free-standing 4-cation-layer (0001) slab of hexagonal P-3m1 La2O3, Miller-indexed on a 3.9 × 3.9 × 6.1 Å cell, 2×2 surface supercell, 1 × (1 O → 2 F) on each face per 53 Å² cell by r2SCAN+rVV10 (remark: not checked against measurements; it may have no barrier to the lower form; only metastable) => surface stress along the cell's 7.86 Å edge (positive if tensile) 0.80 N/m, surface stress perpendicular to the cell's 7.86 Å edge (positive if tensile) 0.70 N/m, magnitude of the shear surface stress along the cell's 7.86 Å edge 0.05 N/m